Within PBEsol ΔSCF on r2SCAN+rVV10 geometries, a Ti atom (in C12H21O2Ti; bonded to 2 O and 5 C, and to O of the surface) of the adsorbed product of the step O-H* + Ti(C5Me5)(OMe)3 → O-Ti(C5Me5)(OMe)2* + MeOH on hydroxylated anatase TiO2(001), with 4.7 terminal OH per nm² (coverage 0.78 per nm²) (remark: not checked against measurements; the real surface's full reconstruction is left out; the product may have lower forms; less sure for a transition metal in a compound) is found to have a core-level Ti 2p3/2 binding-energy shift (relative to Ti bonded to 3 O and 5 C in gaseous Ti(C5Me5)(OMe)3) of 0.46 eV.